Q: What does r²SCAN give for monoclinic BiSbSe3 (P21/m)?
A: The formation energy is -0.31 eV/atom.

Q: What does HSE give for BaMgPtGe2 (I-4m2)?
A: The elastic constant C33 is 111.0 GPa, the elastic constant C44 is 52.70 GPa, the Poisson's ratio (Voigt–Reuss–Hill average) is 0.242, the longitudinal sound speed in the polycrystalline material is 4.092 km s⁻¹, the transverse elastic wave velocity in the polycrystal is 2.386 km s⁻¹ and the elastic Debye temperature θD is 281.2 K.

Q: What does PET-OMat-S (machine-learned potential) give for orthorhombic LiCuZn2 (Immm)?
A: The bulk elastic modulus is 77 GPa.

Task: estimate the vdW-DF-cx result for trigonal Sr2PI (P-3m1).
Answer: theoretical lowest direct bandgap 1.484 eV

Q: What does PBEsol+D3(BJ) give for cubic Mg6PbO8 (Fm-3m) (remark: doubtful)?
A: The hole eff. mass (directional harmonic avg.) is 1.382 mₑ.

Q: What does MS0 give for monoclinic IrCuAl4 (C2/m)?
A: The V/N is 14.0 A^3/atom.

Q: What does AK13 give for monoclinic Sc2SiGeO7 (Cm) (-1.5% biaxial strain parallel to (001))?
A: The theoretical lowest direct bandgap is 5.218 eV.

Task: estimate the optB88-vdW result for Ba2Sb (I4/mmm) (remark: doubtful).
Answer: N(E) within ~0.2 eV of EF 0.612 states/eV per atom

Task: estimate the PBEsol+SOC result for HfZrSbP (R3m).
Answer: theoretical band-gap energy 0.00 eV

Q: What does GGA-PBEsol give for tetragonal Sc6YN7 (I4/mmm)?
A: The N(E) within ~0.4 eV of EF is 0.045 states/eV per atom, the Voigt–Reuss–Hill shear modulus is 156.3 GPa, the Young's modulus E in the Hill approximation is 373.0 GPa, the elastic constant C11 is 410.9 GPa, the elastic constant C12 is 93.90 GPa and the elastic constant C13 is 100.5 GPa.

Task: estimate the r²SCAN+D4 result for rhombohedral K4ZnSb2 (R-3m).
Answer: V/N 42.3 A^3/atom

Task: estimate the LDA result for CdZn4Se4Te (R3m) (remark: doubtful: it includes the strain energy of another functional's geometry).
Answer: formation energy -0.55 eV/atom

Q: What does GGA-PBEsol give for BaAl2Se2Te2 (Cccm) (+2% uniaxial strain along [100], other dimensions held) (remark: without LO-TO splitting)?
A: The highest optical phonon frequency at Γ is 385 cm⁻¹.

Task: estimate the r²SCAN+SOC result for RuPtO4 (Cmmm) (+2.4% biaxial strain in the (001) plane).
Answer: V/N 11.0 A^3/atom

Q: What does GGA-PBEsol give for PdIrGe2 (Pmc21)?
A: The lowest zone-center optical phonon frequency (negative if imaginary) is 79.51 cm⁻¹, the electron-phonon coupling parameter is 0.248 and the electronic mean free path ℓ at 300 K is 10.60 nm.

Q: What does HSE give for rock-salt TiC (Fm-3m) (+1% uniaxial strain along [110])?
A: The theoretical band-gap energy is 0.00 eV.

Task: estimate the HSE result for HfO2 (P42/nmc) (+2.4% biaxial strain in the (100) plane).
Answer: theoretical lowest direct bandgap 6.341 eV, energy relative to the unstrained structure 10.20 meV per atom and direction-averaged in-plane stress σip (positive for tension) 6.077 GPa
Experiment gives unstrained HfO2 (phase not stated) a smallest direct gap of 5.9 eV.

Task: estimate the HSE result for trigonal ZnS (P3m1) (under +3.6% shear between [0001] and [1-100]).
Answer: theoretical lowest direct bandgap 3.346 eV
As measured, unstrained ZnS (sphalerite, F-43m) has a band gap of 3.54 eV (298 K).

Task: estimate the HSE result for HfPt (P4/nmm).
Answer: N(E) within ~0.2 eV of EF 0.593 states/eV per atom and average electron speed at the Fermi level 4.895 10⁵ m/s

Q: What does HSE give for BaPbC4N4S4 (C2) (remark: without LO-TO splitting)?
A: The highest optical phonon frequency at Γ is 2146 cm⁻¹.

Task: estimate the BEEF-vdW result for Ta3Li2 (I4/mmm).
Answer: V/N 17.5 A^3/atom

Q: What does PET-OMat-S (machine-learned potential) give for rhombohedral LaCuPdIn (R3m)?
A: The Voigt–Reuss–Hill shear modulus is 24.78 GPa, the Young's modulus E in the Hill approximation is 66.01 GPa, the elastic constant C11 is 108.8 GPa, the elastic constant C12 is 60.98 GPa, the elastic constant C13 is 41.14 GPa and the elastic constant C33 is 91.92 GPa.

Task: estimate the N12-SX result for BaCaSe2 (R-3m).
Answer: theoretical band-gap energy 2.81 eV

Task: estimate the BEEF-vdW result for monoclinic Sr5SeS3Te (Cm) (remark: doubtful).
Answer: CBM effective mass 0.43 mₑ

Task: estimate the HSEsol result for LaZn2P2 (I4/mmm).
Answer: lowest zone-center optical phonon frequency (negative if imaginary) 90.96 cm⁻¹

Q: What does LDA give for AsSeCl (P3m1) (at 3 GPa) (remark: without LO-TO splitting)?
A: The highest optical phonon frequency at Γ is 290 cm⁻¹.

Q: What does GGA-PBEsol give for Cu3Co (Pm-3m)?
A: The V/N is 11.1 A^3/atom.

Q: What does HSEsol give for tetragonal VRh2Pd (P4/mmm)?
A: The average electron speed at the Fermi level is 3.969 10⁵ m/s.

Q: What does RPA@r²SCAN give for TiNiPd2 (F222)?
A: The enthalpy of mixing ΔH_mix from the I4/mmm end members TiPd3 and TiNi3 is 5.430 meV per atom.

Task: estimate the GGA-PBEsol result for tetragonal Pt2Cu5Ag (I4/mmm).
Answer: N(E) within ~0.4 eV of EF 0.427 states/eV per atom, Voigt–Reuss–Hill shear modulus 59.17 GPa, Young's modulus E in the Hill approximation 160.8 GPa, highest zone-center phonon frequency of the computed cell 257.7 cm⁻¹, Poisson's ratio (Voigt–Reuss–Hill average) 0.358 and longitudinal sound speed in the polycrystalline material 4.536 km s⁻¹

Task: estimate the r²SCAN result for MgZn2STeSe (C2).
Answer: V/N 24.6 A^3/atom

Task: estimate the LDA+SOC result for cubic Fr2NaGaF6 (Fm-3m).
Answer: elastic constant C44 27.61 GPa, Poisson's ratio (Voigt–Reuss–Hill average) 0.330, longitudinal sound speed in the polycrystalline material 3.322 km s⁻¹, transverse elastic wave velocity in the polycrystal 1.675 km s⁻¹ and elastic Debye temperature θD 222.3 K